Calculated properties

compound  system  functional  remark  root-mean-square matrix element for electron scattering by dopants, multiplied by the cell volume, at wavevector transfer 0.90 Å⁻¹ and 1.89 eV from the band edge [eV Å³]
rutile GeO2 (P42/mnm) with Sn/(Sn+Ge) = 6.25% (2.2×10²¹ cm⁻³)  neutral dopants on a regular lattice, r2SCAN cell of the dopant-free crystal, SOC off  r2SCAN  not checked against measurements  2